Calculated properties

crystal	symmetry	case	theory	remark	result
BaYPt<sub>2</sub>	P4/mmm	(110) surface plane, 7.5 Å thick layer	MS-PBEl	-	work function 2.5 eV
stannite Cu2HgSnTe4	-	substitutional magnesium impurity at the mercury site (MgHg), site fraction 1/4	r2SCAN meta-GGA	-	lattice constant a 6.257 Å; lattice constant c 12.35 Å; mean distance from the doped site to its 4 nearest neighbours 2.809 Å; change in volume per atom -0.227 %
Ir3Rh3Ti2	Pmmm	-	DFT (PBEsol)	-	density of states within about 0.4 eV of the Fermi level 0.786 states/eV per atom
Ti<sub>2</sub>STe<sub>3</sub>	Pm	bismuth substituting for tellurium (BiTe) (site 2 of 3), 1 out of 12	vdW-DF-cx	doubtful: it includes the strain energy of another functional's geometry	substitution energy 1.3 eV
FeCoNi<sub>3</sub>	I4mm	(100) surface plane, 3.7 Å thick layer	HSE06 hybrid DFT	-	calculated band gap 0.0 eV
Mn<sub>2</sub>B	I4/mcm	molybdenum substituting for manganese (MoMn), 1 out of 16	DFT-LDA	-	density of states within about 0.4 eV of the Fermi level 0.967 states/eV per atom; net spin moment of the cell 0.062 μB; largest spin moment on one atom 0.092 μB
In<sub>3</sub>GaTe<sub>2</sub>Se<sub>2</sub>	Pm	-	HSE06+D3	-	lattice constant a 7.133 Å; lattice constant b 4.108 Å; mean distance to the nearest neighbour 2.647 Å; β of the conventional cell 103.7 °
Pt<sub>2</sub>BiSb	P-6m2	neutral interstitial oxygen atom (O<sub>i</sub>), supercell size: 32 atoms	DFT (PBEsol)	-	density of states within about 0.4 eV of the Fermi level 0.480 states/eV per atom